Simulation summary

| formula | space group | case | method | result | observed |
|---|---|---|---|---|---|
| Z-phase CrNbN | - | Bi incorporated on the Nb sublattice, 25% Bi substitution | DFT (r2SCAN) | lattice parameter a 3.068 Å; unit-cell parameter c 7.571 Å; ⟨dNN⟩ (dopant site, 5-fold coordination) 2.371 Å; relative change in volume per atom 7.149 % | - |
| W3MoS8 | P-6m2 | - | PBE+D3(BJ) | lattice parameter a 3.153 Å; unit-cell parameter c 24.26 Å | - |
| ordered Hf₀.₂₅Ti₀.₇₅Si | Pm | W incorporated on the Hf sublattice, 1 in every 4 substituted | DFT (PBE) | lattice parameter a 5.053 Å; b lattice parameter 3.674 Å; unit-cell parameter c 6.587 Å; ⟨dNN⟩ (dopant site, 7-fold coordination) 2.642 Å; relative change in volume per atom -1.514 % | - |
| PtAs | P6₃/mmc | Ge incorporated on the As sublattice, 25% Ge substitution | DFT (r2SCAN) | lattice parameter a 3.857 Å; unit-cell parameter c 5.470 Å; ⟨dNN⟩ (dopant site, 6-fold coordination) 2.598 Å; relative change in volume per atom -1.064 % | - |
| GaInNSb | R3m | - | DFT (PBEsol) | lattice parameter a 3.879 Å; unit-cell parameter c 19.74 Å; density ρ 6.203 g/cc; average nearest-neighbour interatomic distance 2.182 Å; shortest interatomic distance 1.929 Å | - |
| hexagonal barium iodide | - | - | DFT (PBEsol) | lattice parameter a 9.049 Å; unit-cell parameter c 5.092 Å | a = 9.147, c = 5.173 Å (anti-Fe2P type, powder, high-pressure form) |
| ordered Hf₀.₅Zr₀.₅NCl | R3m | - | PBE+D3(BJ) | lattice parameter a 3.582 Å; unit-cell parameter c 27.55 Å; density ρ 5.998 g/cc; average nearest-neighbour interatomic distance 2.325 Å; average interlayer spacing 9.182 Å | - |
| HfZrSi2O8 | Pm | - | DFT (PBE) | lattice parameter a 5.436 Å; b lattice parameter 3.634 Å; unit-cell parameter c 6.891 Å | - |
| cadmium germanium nitride (CdGeN₂) | - | (11-20) thin film, approximately 8 Å thick, indexed in the unit cell of the ordered structure | DFT (PBEsol) | lattice parameter a 5.674 Å; b lattice parameter 5.765 Å; average nearest-neighbour interatomic distance 1.912 Å; z_max − z_min of the atomic positions 7.304 Å | - |
| In₃P₂As | P3m1 | Ge incorporated on the P sublattice (site 1 of 2), 12.5% Ge substitution | DFT (PBEsol) | lattice parameter a 4.208 Å; unit-cell parameter c 10.38 Å; ⟨dNN⟩ (dopant site, 4-fold coordination) 2.594 Å; relative change in volume per atom 0.925 % | - |
| magnesium oxide (MgO) | - | - | DFT (PBE) | lattice parameter a 4.247 Å | a = 4.216 Å |
| titanium tribromide (TiBr₃) | R-3 | Mn incorporated on the Ti sublattice, 25% Mn substitution | rev-vdW-DF2 | lattice parameter a 6.419 Å; unit-cell parameter c 18.37 Å; ⟨dNN⟩ (dopant site, 6-fold coordination) 2.624 Å; relative change in volume per atom 1.925 % | - |
| alpha-copper indium diselenide | - | Cd incorporated on the In sublattice, 25% Cd substitution | DFT (PBEsol) | lattice parameter a 5.748 Å; unit-cell parameter c 11.60 Å; ⟨dNN⟩ (dopant site, 4-fold coordination) 2.616 Å; relative change in volume per atom -0.644 % | - |
| PbSnTe₂ | R-3m | - | DFT (PBEsol) | lattice parameter a 4.503 Å; unit-cell parameter c 22.05 Å | - |
| ordered Ga₀.₂₅Al₀.₇₅N | Pmc2₁ | - | DFT (PBE) | lattice parameter a 3.150 Å; b lattice parameter 10.91 Å; unit-cell parameter c 5.082 Å | - |
| ordered MoSe₁.₂₅Te₀.₇₅ | P3m1 | Sb incorporated on the Te sublattice (site 2 of 3), 1 in every 9 substituted | PBE+D3(BJ) | lattice parameter a 3.342 Å; unit-cell parameter c 26.29 Å; ⟨dNN⟩ (dopant site, 3-fold coordination) 2.782 Å; relative change in volume per atom -0.506 % | - |
| ordered YTa₀.₅Nb₀.₅O₄ | C2 | F incorporated on the O sublattice (site 4 of 4), 1 in every 16 substituted | DFT (PBEsol) | lattice parameter a 6.885 Å; b lattice parameter 10.89 Å; unit-cell parameter c 5.062 Å; mean distance between the dopant and the closest atom 2.092 Å; relative change in volume per atom 0.513 % | - |
| GeCSi₁₀ | P1 | Mg incorporated on the Si sublattice (site 7 of 10), 1 in every 30 substituted | DFT (r2SCAN) | lattice parameter a 3.755 Å; b lattice parameter 7.616 Å; unit-cell parameter c 8.347 Å; ⟨dNN⟩ (dopant site, 4-fold coordination) 2.568 Å; relative change in volume per atom 1.110 % | - |
| ordered Mg₀.₅Zn₀.₅O | Amm2 | Al incorporated on the Zn sublattice, 12.5% Al-doped, under -0.5% (10-10) epitaxial strain | DFT (PBEsol) | lattice parameter a 4.260 Å; b lattice parameter 3.458 Å; unit-cell parameter c 6.059 Å; ⟨dNN⟩ (dopant site, 5-fold coordination) 1.888 Å; relative change in volume per atom 0.051 % | - |
| ordered Zr₀.₅Ti₀.₅SSe | P-3m1 | As incorporated on the Se sublattice, 1 in every 8 substituted | PBE+D3(BJ) | lattice parameter a 3.524 Å; unit-cell parameter c 11.51 Å; ⟨dNN⟩ (dopant site, 3-fold coordination) 2.693 Å; relative change in volume per atom -1.414 % | - |
| aluminum arsenide (AlAs) | - | - | DFT (r2SCAN) | lattice parameter a 5.676 Å; density ρ 3.700 g/cc; average nearest-neighbour interatomic distance 2.458 Å; shortest interatomic distance 2.458 Å | a = 5.661 Å (zincblende, 298 K), density = 3.7 g/cm³ (zincblende, 298 K) |
| SnCd₆Sb | P4/mmm | Pb incorporated on the Sn sublattice, 1 in every 4 substituted | DFT (PBEsol) | lattice parameter a 5.662 Å; unit-cell parameter c 5.903 Å; ⟨dNN⟩ (dopant site, 10-fold coordination) 3.179 Å; relative change in volume per atom 0.559 % | - |
| ordered Ge₀.₄Si₀.₆O₂ | C2 | Al incorporated on the Ge sublattice, 1 in every 4 substituted | DFT (PBE) | lattice parameter a 10.55 Å; b lattice parameter 10.47 Å; unit-cell parameter c 7.905 Å; ⟨dNN⟩ (dopant site, 4-fold coordination) 1.753 Å; relative change in volume per atom 2.636 % | - |
| Si₆C₅Ge | P1 | - | DFT (PBE) | lattice parameter a 3.171 Å; b lattice parameter 5.319 Å; unit-cell parameter c 8.682 Å | - |